Relaxed structures from a DFT study of S on Si's site at the intrinsic stacking fault on (111) in SiC (F-43m)

They can include metastable forms, forms that only their symmetry keeps from distorting, and reference structures, such as a clean host or a free molecule. Many lattices were held, and may come from another functional. Learned potentials proposed many of the starting structures, and made any amorphous part.

A periodic cell with the fault and a point defect at one site (132 C, 1 S and 131 Si atoms), relaxed in r2SCAN:
264
Lattice="9.2362 -5.3325 0 0 10.6651 0 0 0 27.6685" pbc="T T T"
C 4.619 -2.665 1.879
C 7.698 -2.665 1.878
C 0.001 0.001 1.878
C 3.079 0.001 1.878
C 6.158 0.001 1.879
C 1.54 2.667 1.878
C 4.62 2.668 1.879
C 7.698 2.667 1.879
C 0.001 5.333 1.879
C 3.08 5.333 1.879
C 6.158 5.334 1.879
C 1.54 8 1.878
Si 6.158 -3.554 2.507
Si 1.54 -0.888 2.507
Si 4.618 -0.887 2.507
Si 7.697 -0.888 2.508
Si 0 1.778 2.507
Si 3.079 1.778 2.507
Si 6.158 1.779 2.508
Si 1.54 4.444 2.507
Si 4.619 4.445 2.508
Si 7.697 4.445 2.507
Si 0.001 7.11 2.507
Si 3.079 7.111 2.508
C 6.155 -3.555 4.393
C 9.234 -3.555 4.392
C 4.616 -0.888 4.392
C 7.695 -0.889 4.393
C 3.077 1.778 4.393
C 6.156 1.778 4.394
C 9.235 1.777 4.393
C 1.538 4.442 4.392
C 4.617 4.444 4.394
C 7.695 4.443 4.392
C 3.077 7.11 4.393
C 1.537 9.776 4.392
Si 6.154 -1.777 5.02
Si 9.235 -1.778 5.021
Si 1.537 0.888 5.021
Si 4.616 0.889 5.022
Si 7.695 0.888 5.023
Si 3.077 3.555 5.022
Si 6.156 3.555 5.023
Si 9.234 3.554 5.021
Si 1.538 6.219 5.02
Si 4.616 6.221 5.023
Si 7.694 6.221 5.021
Si 3.077 8.888 5.021
C 6.151 -1.777 6.904
C 9.232 -1.78 6.906
C 1.535 0.887 6.906
C 4.615 0.888 6.907
C 7.694 0.887 6.91
C 3.076 3.553 6.908
C 6.153 3.553 6.91
C 9.231 3.552 6.905
C 1.536 6.216 6.904
C 4.614 6.221 6.91
C 7.691 6.22 6.905
C 3.074 8.887 6.906
Si 7.688 -2.667 7.53
Si 3.074 0 7.535
Si 6.153 -0.001 7.536
Si 9.233 -0.004 7.536
Si 1.536 2.664 7.535
Si 4.613 2.664 7.539
Si 7.693 2.664 7.538
Si 3.075 5.33 7.536
Si 6.153 5.331 7.538
Si 9.231 5.33 7.533
Si 1.534 7.993 7.53
Si 4.612 8 7.536
C 7.681 -2.667 9.408
C 3.071 -0.003 9.42
C 6.15 -0.001 9.424
C 9.231 -0.008 9.425
C 1.532 2.662 9.42
C 4.608 2.661 9.428
C 7.69 2.663 9.426
C 3.074 5.328 9.424
C 6.15 5.33 9.426
C 9.229 5.329 9.414
C 1.53 7.986 9.408
C 4.608 8 9.425
Si 9.219 -3.553 10.035
Si 7.689 -0.895 10.047
Si 9.23 1.771 10.048
Si 3.068 7.107 10.047
Si 6.148 7.11 10.048
Si 1.532 9.761 10.035
Si 4.609 -0.886 10.051
Si 3.064 1.77 10.056
Si 6.15 1.776 10.052
Si 1.536 4.436 10.051
Si 4.612 4.439 10.052
Si 7.693 4.443 10.051
C 9.206 -3.543 11.897
C 4.61 -0.882 11.947
C 7.687 -0.893 11.934
C 6.145 1.774 11.946
C 9.227 1.766 11.933
C 1.541 4.434 11.947
C 4.609 4.436 11.946
C 7.694 4.443 11.938
C 3.069 7.105 11.934
C 6.142 7.109 11.933
C 1.534 9.745 11.897
C 3.045 1.759 11.957
Si 6.147 -1.778 12.563
Si 9.228 -1.791 12.557
Si 1.455 0.84 12.567
Si 4.592 0.899 12.556
Si 7.691 0.879 12.564
Si 3.074 3.528 12.556
Si 9.234 3.55 12.571
Si 6.159 3.556 12.567
Si 1.533 6.214 12.563
Si 4.607 6.222 12.564
Si 7.691 6.224 12.571
Si 3.062 8.888 12.557
C 1.189 0.686 14.309
C 6.13 -1.754 14.458
C 9.226 -1.795 14.452
C 4.66 0.944 14.497
C 7.697 0.861 14.456
C 9.203 3.472 14.461
C 3.147 3.565 14.497
C 6.165 3.56 14.462
C 1.546 6.186 14.458
C 4.594 6.236 14.456
C 7.609 6.235 14.461
C 3.058 8.889 14.452
Si 9.188 -3.597 15.045
Si 1.479 9.755 15.045
Si 4.584 -0.89 15.099
Si 7.688 -0.901 15.086
Si 9.23 1.733 15.088
Si 6.217 1.8 15.106
Si 1.521 4.416 15.099
Si 7.705 4.449 15.074
Si 4.667 4.485 15.106
Si 3.064 7.109 15.086
Si 6.115 7.128 15.088
S 3.273 1.89 15.168
C 6.158 -3.539 16.982
C 1.545 -0.888 16.955
C 4.62 -0.874 16.985
C 7.705 -0.886 16.98
C 0.003 1.783 16.955
C 3.161 1.825 16.977
C 6.192 1.789 16.989
C 1.553 4.439 16.985
C 4.646 4.469 16.989
C 7.709 4.451 16.974
C 0.014 7.103 16.982
C 3.084 7.116 16.98
Si 1.536 0.887 17.549
Si 7.705 -4.435 17.594
Si 3.075 -1.769 17.6
Si 6.166 -1.77 17.608
Si 4.681 0.892 17.625
Si 7.722 0.887 17.614
Si 0.006 3.548 17.6
Si 3.113 3.608 17.625
Si 6.181 3.569 17.614
Si 1.55 6.226 17.608
Si 4.629 6.244 17.614
Si 0.011 8.891 17.594
C 7.707 -4.436 19.484
C 3.087 -1.771 19.487
C 6.166 -1.769 19.493
C 1.565 0.904 19.453
C 4.634 0.898 19.496
C 7.711 0.893 19.497
C 0.01 3.559 19.487
C 3.095 3.564 19.496
C 6.172 3.564 19.496
C 1.551 6.225 19.493
C 4.629 6.231 19.497
C 0.012 8.893 19.484
Si 4.626 -2.657 20.121
Si 7.707 -2.661 20.117
Si 0.016 0.009 20.1
Si 3.089 0.006 20.11
Si 6.174 0.004 20.126
Si 1.55 2.672 20.11
Si 4.635 2.676 20.125
Si 7.712 2.673 20.12
Si 0.012 5.335 20.121
Si 3.091 5.345 20.126
Si 6.171 5.342 20.121
Si 1.549 8.005 20.117
C 4.626 -2.659 22.006
C 7.706 -2.66 22.003
C 0.014 0.008 21.992
C 3.088 0.007 21.997
C 6.167 0.006 22.008
C 1.55 2.671 21.997
C 4.629 2.673 22.007
C 7.708 2.672 22.005
C 0.01 5.336 22.006
C 3.089 5.338 22.008
C 6.168 5.34 22.005
C 1.549 8.004 22.003
Si 6.166 -3.548 22.634
Si 1.549 -0.883 22.628
Si 4.626 -0.882 22.633
Si 7.707 -0.884 22.635
Si 0.01 1.783 22.628
Si 3.088 1.783 22.63
Si 6.169 1.784 22.635
Si 1.549 4.447 22.633
Si 4.629 4.451 22.635
Si 7.709 4.451 22.628
Si 0.01 7.115 22.633
Si 3.087 7.117 22.635
C 6.164 -3.55 24.519
C 1.546 -0.884 24.515
C 4.624 -0.883 24.518
C 7.704 -0.885 24.519
C 0.007 1.782 24.515
C 3.086 1.782 24.516
C 6.165 1.782 24.519
C 1.547 4.447 24.518
C 4.626 4.448 24.52
C 7.706 4.449 24.515
C 0.007 7.114 24.519
C 3.085 7.114 24.519
Si 7.704 -4.439 25.146
Si 3.084 -1.773 25.146
Si 6.163 -1.773 25.147
Si 1.546 0.893 25.145
Si 4.624 0.893 25.147
Si 7.704 0.892 25.148
Si 0.006 3.558 25.147
Si 3.086 3.558 25.147
Si 6.165 3.56 25.147
Si 1.546 6.224 25.147
Si 4.624 6.226 25.148
Si 0.007 8.892 25.146
C 7.701 -4.441 27.032
C 3.082 -1.775 27.032
C 6.161 -1.775 27.033
C 1.543 0.891 27.031
C 4.622 0.892 27.033
C 7.701 0.891 27.033
C 0.004 3.557 27.032
C 3.083 3.557 27.033
C 6.162 3.558 27.033
C 1.543 6.223 27.033
C 4.622 6.224 27.033
C 0.004 8.89 27.032
Si 4.621 -2.664 27.662
Si 7.7 -2.664 27.661
Si 0.003 0.002 27.661
Si 3.082 0.002 27.661
Si 6.161 0.003 27.662
Si 1.543 2.668 27.661
Si 4.622 2.669 27.662
Si 7.701 2.669 27.661
Si 0.003 5.334 27.662
Si 3.082 5.334 27.662
Si 6.161 5.335 27.662
Si 1.543 8.001 27.661

A periodic cell with the fault and a point defect at one site (132 C, 1 S and 131 Si atoms), relaxed in r2SCAN:
264
Lattice="9.2362 -5.3325 0 0 10.6651 0 0 0 27.6685" pbc="T T T"
C 4.617 -2.666 1.877
C 7.696 -2.666 1.877
C -0.001 0 1.877
C 3.078 0.001 1.876
C 6.157 0 1.876
C 9.235 0 1.877
C 1.538 2.667 1.877
C 4.617 2.666 1.876
C 7.696 2.666 1.877
C 3.078 5.332 1.877
C 6.157 5.332 1.877
C 1.539 7.999 1.877
Si 6.157 -3.556 2.505
Si 1.54 -0.888 2.505
Si 4.618 -0.889 2.505
Si 7.696 -0.889 2.505
Si -0.001 1.778 2.506
Si 3.078 1.778 2.506
Si 6.157 1.777 2.505
Si 1.539 4.444 2.506
Si 4.618 4.443 2.505
Si 7.697 4.444 2.506
Si 0 7.11 2.505
Si 3.078 7.11 2.506
C 1.542 -0.889 4.39
C 4.62 -0.89 4.391
C 7.699 -0.891 4.391
C 0.001 1.776 4.392
C 3.08 1.776 4.391
C 6.159 1.776 4.391
C 1.54 4.443 4.392
C 4.619 4.441 4.39
C 7.699 4.442 4.391
C 0.002 7.109 4.391
C 3.08 7.108 4.391
C 6.159 7.108 4.391
Si 3.081 -1.779 5.019
Si 6.16 -1.78 5.019
Si 1.541 0.888 5.02
Si 4.62 0.887 5.019
Si 7.7 0.887 5.019
Si 0.002 3.553 5.022
Si 3.08 3.553 5.02
Si 6.159 3.553 5.019
Si 1.541 6.22 5.021
Si 4.62 6.218 5.019
Si 7.698 6.219 5.021
Si 0.004 8.887 5.018
C 3.084 -1.78 6.905
C 6.162 -1.782 6.903
C 1.543 0.887 6.906
C 4.622 0.886 6.904
C 7.702 0.886 6.903
C 0.004 3.552 6.908
C 3.082 3.552 6.906
C 6.162 3.551 6.905
C 1.543 6.22 6.908
C 4.622 6.215 6.903
C 7.7 6.218 6.908
C 0.007 8.887 6.903
Si 7.701 -2.67 7.536
Si 0.005 -0.002 7.534
Si 3.083 -0.002 7.533
Si 6.163 -0.004 7.531
Si 1.545 2.663 7.538
Si 4.621 2.662 7.533
Si 7.706 2.664 7.528
Si 0.005 5.33 7.536
Si 3.082 5.329 7.534
Si 6.16 5.327 7.535
Si 1.545 7.998 7.535
Si 4.624 7.991 7.528
C 7.704 -2.671 9.424
C 0.007 -0.002 9.422
C 3.087 -0.004 9.418
C 6.165 -0.005 9.412
C 1.55 2.66 9.426
C 4.625 2.661 9.418
C 7.713 2.664 9.407
C 0.007 5.328 9.424
C 3.084 5.327 9.422
C 6.162 5.323 9.423
C 1.55 7.999 9.423
C 4.628 7.985 9.407
Si 1.549 -0.888 10.049
Si 4.626 -0.905 10.033
Si 7.7 -0.891 10.05
Si 6.175 1.779 10.033
Si 4.622 4.434 10.049
Si 7.705 4.436 10.045
Si 0.01 7.108 10.047
Si 3.089 7.106 10.045
Si 6.164 7.101 10.047
Si 0.008 1.774 10.051
Si 3.093 1.769 10.054
Si 1.546 4.438 10.051
C 1.548 -0.883 11.945
C 4.624 -0.921 11.895
C 7.7 -0.891 11.936
C 0.012 1.773 11.945
C 6.188 1.789 11.895
C 1.549 4.435 11.945
C 4.617 4.433 11.945
C 7.707 4.438 11.932
C 0.015 7.108 11.932
C 3.088 7.104 11.932
C 6.166 7.097 11.932
C 3.112 1.758 11.955
Si 3.095 -1.778 12.555
Si 6.159 -1.784 12.57
Si 9.235 -1.777 12.565
Si 4.703 0.839 12.565
Si 1.566 0.898 12.554
Si 7.703 0.89 12.57
Si 3.084 3.527 12.554
Si 6.166 3.541 12.555
Si 1.551 6.221 12.563
Si 4.625 6.212 12.562
Si 7.703 6.211 12.563
Si 0.011 8.886 12.562
C 4.969 0.686 14.307
C 6.191 -1.861 14.46
C 3.1 -1.777 14.45
C 9.229 -1.773 14.46
C 1.498 0.943 14.495
C 7.785 0.902 14.46
C 6.167 3.537 14.45
C 3.011 3.564 14.495
C 1.564 6.235 14.455
C 4.612 6.186 14.456
C 7.698 6.194 14.455
C 0.028 8.91 14.456
Si 4.679 -0.91 15.044
Si 6.207 1.736 15.044
Si 9.177 -3.533 15.104
Si 1.574 -0.891 15.097
Si 7.688 -0.884 15.072
Si 4.637 4.416 15.097
Si 7.706 4.432 15.084
Si 1.49 4.484 15.104
Si 0.043 7.127 15.086
Si 3.094 7.109 15.084
Si 6.165 7.065 15.086
S 2.885 1.89 15.165
C 9.202 -3.544 16.987
C 1.537 -0.874 16.983
C 4.613 -0.889 16.953
C 7.685 -0.881 16.972
C 2.997 1.825 16.974
C 6.155 1.783 16.953
C 4.605 4.439 16.983
C 7.689 4.446 16.978
C 1.513 4.469 16.987
C 0 7.126 16.98
C 3.073 7.116 16.979
C 6.144 7.103 16.98
Si 4.622 0.887 17.547
Si 3.082 -1.769 17.598
Si 6.147 -1.774 17.592
Si 9.213 -1.764 17.612
Si 1.477 0.892 17.622
Si 7.689 0.897 17.592
Si 6.152 3.548 17.598
Si 3.045 3.608 17.622
Si 9.228 3.562 17.606
Si 1.529 6.244 17.612
Si 4.608 6.226 17.606
Si 7.672 6.22 17.612
C 3.071 -1.771 19.485
C 6.146 -1.772 19.482
C 9.222 -1.769 19.494
C 1.524 0.898 19.493
C 4.593 0.904 19.451
C 7.687 0.897 19.481
C 3.063 3.564 19.493
C 6.148 3.559 19.485
C 9.228 3.564 19.491
C 1.53 6.231 19.495
C 4.607 6.225 19.491
C 7.684 6.226 19.495
Si 4.609 -2.66 20.115
Si 7.682 -2.659 20.118
Si 3.069 0.006 20.108
Si 6.142 0.009 20.098
Si 9.223 0.01 20.118
Si 1.523 2.676 20.123
Si 4.608 2.672 20.108
Si 7.688 2.672 20.115
Si 3.068 5.345 20.124
Si 6.146 5.335 20.119
Si 9.22 5.337 20.124
Si 1.532 8.008 20.119
C 9.227 -5.326 22.006
C 4.609 -2.661 22.001
C 7.686 -2.66 22.003
C 3.07 0.007 21.995
C 6.144 0.008 21.989
C 9.226 0.007 22.003
C 1.529 2.673 22.005
C 4.608 2.67 21.995
C 7.688 2.672 22.001
C 3.069 5.338 22.006
C 6.148 5.336 22.004
C 1.532 8.006 22.004
Si 6.148 -3.55 22.631
Si 9.225 -3.549 22.633
Si 1.532 -0.882 22.63
Si 4.609 -0.883 22.626
Si 7.685 -0.881 22.626
Si 3.07 1.783 22.628
Si 6.148 1.783 22.626
Si 9.228 1.784 22.631
Si 4.609 4.447 22.631
Si 7.688 4.448 22.632
Si 1.529 4.451 22.633
Si 3.071 7.117 22.632
C 6.15 -3.552 24.516
C 9.229 -3.55 24.517
C 1.534 -0.884 24.516
C 4.612 -0.884 24.513
C 7.688 -0.884 24.513
C 3.072 1.781 24.514
C 6.151 1.781 24.513
C 9.23 1.782 24.516
C 1.532 4.448 24.517
C 4.611 4.446 24.516
C 7.69 4.448 24.517
C 3.072 7.114 24.517
Si 7.69 -4.44 25.146
Si 3.073 -1.773 25.144
Si 6.151 -1.774 25.144
Si 9.228 -1.773 25.145
Si 1.533 0.893 25.145
Si 4.612 0.892 25.143
Si 7.69 0.893 25.144
Si 3.072 3.558 25.145
Si 6.151 3.558 25.144
Si 9.231 3.559 25.145
Si 1.533 6.226 25.146
Si 4.612 6.224 25.145
C 7.693 -4.442 27.031
C 3.075 -1.775 27.03
C 6.153 -1.775 27.03
C 9.231 -1.775 27.03
C 1.536 0.891 27.031
C 4.614 0.891 27.029
C 7.693 0.891 27.03
C 3.075 3.557 27.031
C 6.154 3.557 27.03
C 9.233 3.557 27.031
C 1.536 6.223 27.031
C 4.614 6.223 27.031
Si 9.233 -5.33 27.66
Si 4.615 -2.665 27.659
Si 7.693 -2.664 27.66
Si 3.076 0.002 27.659
Si 6.154 0.002 27.659
Si 9.233 0.002 27.66
Si 1.535 2.668 27.66
Si 4.615 2.668 27.659
Si 7.694 2.668 27.659
Si 3.075 5.334 27.66
Si 6.154 5.334 27.66
Si 1.536 8.001 27.66

A periodic cell with the fault and a point defect at one site (132 C, 1 S and 131 Si atoms), relaxed in r2SCAN:
264
Lattice="9.2362 -5.3325 0 0 10.6651 0 0 0 27.6685" pbc="T T T"
C 4.618 -2.666 1.879
C 7.697 -2.666 1.88
C 0.001 0 1.878
C 3.079 0 1.879
C 6.158 0 1.879
C 1.54 2.666 1.879
C 4.619 2.666 1.88
C 7.698 2.667 1.879
C 0 5.333 1.879
C 3.079 5.332 1.879
C 6.158 5.333 1.879
C 1.54 7.999 1.88
Si 6.157 -3.555 2.504
Si 1.54 -0.889 2.503
Si 4.618 -0.889 2.503
Si 7.697 -0.888 2.504
Si 0 1.778 2.503
Si 3.079 1.777 2.503
Si 6.159 1.778 2.504
Si 1.54 4.443 2.503
Si 4.619 4.444 2.504
Si 7.698 4.444 2.503
Si 0 7.11 2.504
Si 3.079 7.109 2.504
C 6.157 -3.554 4.391
C 1.54 -0.889 4.39
C 4.618 -0.888 4.389
C 7.696 -0.888 4.39
C 0 1.778 4.39
C 3.08 1.778 4.39
C 6.159 1.778 4.39
C 1.54 4.443 4.389
C 4.62 4.445 4.39
C 7.698 4.444 4.389
C 0 7.109 4.391
C 3.079 7.109 4.39
Si 7.696 -4.443 5.013
Si 3.079 -1.779 5.013
Si 6.156 -1.776 5.014
Si 1.54 0.889 5.013
Si 4.62 0.89 5.013
Si 7.697 0.889 5.017
Si -0.001 3.556 5.013
Si 3.081 3.556 5.013
Si 6.16 3.556 5.014
Si 1.54 6.219 5.014
Si 4.619 6.222 5.017
Si 0 8.886 5.013
C 7.694 -4.443 6.898
C 6.155 -1.775 6.9
C 9.234 -1.776 6.898
C 1.54 0.889 6.901
C 4.622 0.891 6.899
C 7.697 0.889 6.906
C 3.082 3.557 6.899
C 6.162 3.557 6.9
C 1.54 6.217 6.9
C 4.619 6.222 6.906
C 0 8.884 6.899
C 3.08 8.885 6.899
Si 4.619 -2.666 7.531
Si 7.693 -2.664 7.519
Si 3.085 -0.003 7.516
Si 6.158 0 7.531
Si 1.54 2.673 7.516
Si 4.623 2.669 7.52
Si 7.697 2.666 7.531
Si 0.001 5.332 7.531
Si 3.079 5.333 7.531
Si 6.158 5.333 7.531
Si 9.231 5.329 7.516
Si 1.54 7.993 7.52
C 4.621 -2.668 9.422
C 7.692 -2.664 9.403
C 3.092 -0.007 9.399
C 6.161 -0.001 9.422
C 1.54 2.68 9.399
C 4.624 2.669 9.403
C 7.695 2.664 9.422
C 0 5.335 9.422
C 3.08 5.335 9.422
C 6.155 5.331 9.422
C 9.224 5.325 9.399
C 1.54 7.993 9.403
Si 6.162 -3.557 10.043
Si 1.54 -0.885 9.993
Si 4.623 -0.891 10.041
Si 7.701 -0.892 10.043
Si 0.004 1.775 9.993
Si 3.076 1.776 9.993
Si 6.154 1.776 10.043
Si 1.54 4.449 10.041
Si 4.615 4.441 10.043
Si 7.693 4.441 10.042
Si 0.001 7.114 10.043
Si 3.079 7.114 10.043
C 6.172 -3.557 11.934
C 9.213 -3.542 11.891
C 4.618 -0.888 11.936
C 7.706 -0.9 11.934
C 3.102 1.791 11.891
C 6.144 1.776 11.934
C 1.54 4.443 11.936
C 4.61 4.433 11.934
C 7.698 4.444 11.936
C 0.006 7.123 11.934
C 3.074 7.123 11.934
C 1.539 9.749 11.891
S 1.54 0.889 11.991
Si 3.098 -1.773 12.601
Si 6.163 -1.781 12.579
Si 4.625 0.87 12.601
Si 7.697 0.889 12.574
Si 0.013 3.57 12.601
Si 3.066 3.57 12.601
Si 6.152 3.552 12.579
Si 9.218 3.559 12.601
Si 1.54 6.228 12.579
Si 4.618 6.222 12.574
Si 7.691 6.203 12.601
C 7.7 -4.446 14.473
C 3.08 -1.774 14.473
C 6.159 -1.779 14.465
C 4.616 0.886 14.473
C 7.697 0.888 14.462
C 0.003 3.554 14.473
C 3.076 3.554 14.473
C 6.157 3.554 14.465
C 1.54 6.222 14.465
C 4.619 6.221 14.462
C 0 8.891 14.473
C 1.54 0.889 14.573
Si 6.161 -3.556 15.102
Si 1.54 -0.851 15.104
Si 4.617 -0.888 15.108
Si 7.699 -0.891 15.102
Si 0.033 1.758 15.104
Si 3.046 1.758 15.104
Si 6.155 1.776 15.101
Si 1.54 4.442 15.108
Si 4.616 4.442 15.102
Si 7.698 4.444 15.108
Si 0.001 7.113 15.102
Si 3.079 7.113 15.102
C 6.155 -3.554 16.99
C 9.222 -3.546 17.006
C 4.617 -0.888 16.994
C 7.695 -0.887 16.989
C 3.094 1.786 17.006
C 6.161 1.778 16.989
C 1.54 4.442 16.995
C 4.621 4.446 16.99
C 7.699 4.445 16.995
C 0 7.107 16.989
C 3.08 7.107 16.989
C 1.539 9.759 17.006
Si 7.697 -4.439 17.621
Si 6.156 -1.777 17.617
Si 9.232 -1.779 17.621
Si 1.54 0.889 17.601
Si 4.619 0.894 17.621
Si 7.697 0.889 17.616
Si 3.084 3.553 17.621
Si 6.159 3.555 17.617
Si 1.54 6.22 17.617
Si 4.619 6.221 17.615
Si 0.004 8.885 17.622
Si 3.075 8.885 17.621
C 3.082 -1.779 19.506
C 6.159 -1.778 19.501
C 1.54 0.889 19.497
C 4.622 0.887 19.506
C 7.698 0.889 19.501
C 0.001 3.558 19.506
C 3.079 3.558 19.506
C 6.157 3.554 19.501
C 9.234 3.553 19.506
C 1.54 6.223 19.501
C 4.619 6.221 19.501
C 7.694 6.22 19.506
Si 4.62 -2.667 20.129
Si 7.698 -2.667 20.129
Si 0.002 0.001 20.126
Si 3.078 0.001 20.126
Si 6.159 -0.001 20.129
Si 1.54 2.665 20.126
Si 4.618 2.666 20.129
Si 7.696 2.666 20.129
Si 0.001 5.334 20.129
Si 3.079 5.334 20.129
Si 6.157 5.332 20.129
Si 1.54 8 20.129
C 4.62 -2.667 22.016
C 7.698 -2.666 22.015
C 0.001 0 22.014
C 3.08 0 22.014
C 6.159 -0.001 22.016
C 1.54 2.666 22.014
C 4.619 2.666 22.016
C 7.697 2.666 22.015
C 0.001 5.334 22.015
C 3.079 5.334 22.015
C 6.157 5.332 22.015
C 1.54 7.999 22.015
Si 6.158 -3.556 22.64
Si 1.54 -0.888 22.639
Si 4.619 -0.889 22.639
Si 7.698 -0.889 22.64
Si 0.001 1.777 22.639
Si 3.079 1.777 22.639
Si 6.158 1.777 22.64
Si 1.54 4.443 22.639
Si 4.618 4.444 22.64
Si 7.698 4.444 22.639
Si 0 7.11 22.64
Si 3.08 7.11 22.64
C 6.158 -3.555 24.526
C 1.54 -0.889 24.526
C 4.619 -0.889 24.526
C 7.698 -0.889 24.526
C 0.001 1.777 24.526
C 3.079 1.777 24.526
C 6.158 1.777 24.526
C 1.54 4.444 24.526
C 4.619 4.444 24.526
C 7.698 4.444 24.526
C 0.001 7.11 24.526
C 3.079 7.11 24.527
Si 7.697 -4.444 25.15
Si 3.079 -1.778 25.15
Si 6.158 -1.778 25.15
Si 1.54 0.889 25.15
Si 4.619 0.889 25.15
Si 7.698 0.889 25.151
Si 0 3.555 25.15
Si 3.079 3.555 25.15
Si 6.158 3.555 25.15
Si 1.54 6.221 25.15
Si 4.619 6.221 25.15
Si 0.001 8.888 25.15
C 7.697 -4.443 27.037
C 3.079 -1.777 27.037
C 6.158 -1.777 27.037
C 1.54 0.889 27.037
C 4.618 0.889 27.037
C 7.697 0.889 27.037
C 0 3.555 27.037
C 3.079 3.555 27.037
C 6.158 3.555 27.037
C 1.54 6.221 27.037
C 4.618 6.221 27.037
C 0.001 8.888 27.037
Si 4.618 -2.666 27.661
Si 7.697 -2.666 27.662
Si 0 0 27.661
Si 3.079 0 27.661
Si 6.158 0 27.661
Si 1.54 2.666 27.661
Si 4.619 2.666 27.662
Si 7.698 2.667 27.661
Si 0 5.332 27.661
Si 3.079 5.332 27.661
Si 6.158 5.333 27.661
Si 1.54 7.999 27.662
